Calculated properties

HSE06-D3(BJ)//r²SCAN+rVV10 gives HfCl4 adsorbed on hydroxylated m-ZrO2(-111), bridging OH coverage 4.5 nm⁻² (simulation cell cross-section 1.33 nm²) (remark: not checked against measurements; includes a rearrangement of the surface) an E_ads of the molecule (negative = bound) of -3.88 eV.
rev-vdW-DF2//r²SCAN+rVV10 predicts that SiH3(NSi2H6) adsorbed on amorphous SiO2 with 4.1 OH per nm² (1.45 nm² cell) (remark: not checked against measurements; one patch of a glass that a learned potential made; the slab has a lower form) has an E_ads of the molecule (negative = bound) of -0.66 eV.
r²SCAN+rVV10 gives tetraisopropoxohafnium adsorbed on a full inhibitor layer of butanethiol (bound by BuSH → C4H9S* + ½ H2; 5.7 per nm²) on pristine Ru(0001) (simulation cell cross-section 1.57 nm²) (remark: not checked against measurements) an E_ads of the molecule (negative = bound) of -0.85 eV.
optB88-vdW//r²SCAN+rVV10 gives MoCl5 adsorbed on a full inhibitor layer of butylphosphonic acid (bound by BuPO3H2 + OH* → PC4H10O3* + H2O; 5.4 per nm²), less one molecule per cell, on amorphous Al2O3 surface with an OH density of 7.2 nm⁻² (simulation cell cross-section 1.11 nm²) (remark: not checked against measurements; includes a rearrangement of the surface; one patch of a glass that a learned potential made; the reference layer relaxed to a lower form; the slab has a lower form) an E_ads of the molecule (negative = bound) of -1.51 eV.